Computed values

Crystal & Case & Method & Remark & E_B(O 1s) (adsorbate-free surface E_vac = 0, calibrated to one experimental line) [eV] & E_B(O 1s) − E_B(substrate O 1s) [eV] \\
\hline
OH-terminated α-cristobalite SiO₂(101) bearing 4.9 single Si–OH groups per square nanometer & O atom (in a molecule with no bond to the surface; bonded to H and C; donating an H bond to O) of intact adsorbed tBuCOOH, surface concentration Γ = 0.61 nm⁻² & PBEsol ΔSCF on r2SCAN+rVV10 geometries & its lab check passed, but had no case like this & 539.32 & 1.38 \\